First-principles data

compound	symmetry	case	method	remark	result
trigonal TaMo5	P-3m1, trigonal	-	HSEsol+SOC	-	DOS within ~0.2 eV of E_F 0.416 states/eV per atom
monoclinic TlInSe	C2/m, monoclinic	-	HSE06	-	DOS within ~0.2 eV of E_F 0.127 states/eV per atom
orthorhombic Pt2B(010) slab	Pnnm, orthorhombic	d_slab = 5.6 Å	HSE06	doubtful	DOS within ~0.2 eV of E_F 0.404 states/eV per atom
rhombohedral MoGeO2(11-20) slab	R-3m, rhombohedral	d_slab = 4.2 Å	HSE06	doubtful	DOS within ~0.2 eV of E_F 0.277 states/eV per atom
trigonal NiSiP2	P3m1, trigonal	-	r²SCAN+rVV10	-	DOS within ~0.2 eV of E_F 0.348 states/eV per atom; mean Fermi speed 5.820 10⁵ m/s
Mg3AuZn2	P4/mmm	-	BEEF-vdW	-	DOS within ~0.2 eV of E_F 0.311 states/eV per atom
tetragonal HfTiCu	P4/nmm, tetragonal	-	PBEsol	-	DOS within ~0.2 eV of E_F 0.594 states/eV per atom
NiI3	R-3	-	HSE06+D3(BJ)	doubtful: the cells may differ in a second way, such as a distortion that only some of them made, so their differences needn't come from the stated change	DOS within ~0.2 eV of E_F 0.540 states/eV per atom
rhombohedral Pt3Ni4(11-20) slab	R-3m, rhombohedral	d_slab = 4.0 Å	PBEsol	-	DOS within ~0.2 eV of E_F 1.803 states/eV per atom; spin polarization P close to the Fermi level -61.08 %; max. atomic spin moment m_s 0.912 Bohr magnetons
cubic TiPdNiAl(110) slab	F-43m, cubic	d_slab = 6.4 Å	HSE06	doubtful	DOS within ~0.2 eV of E_F 0.311 states/eV per atom
monoclinic MgCu5	C2/m, monoclinic	-	MS0	-	DOS within ~0.2 eV of E_F 0.311 states/eV per atom
tetragonal V2Sn(101) slab	I4/mmm, tetragonal	d_slab = 6.1 Å	r²SCAN	-	DOS within ~0.2 eV of E_F 0.885 states/eV per atom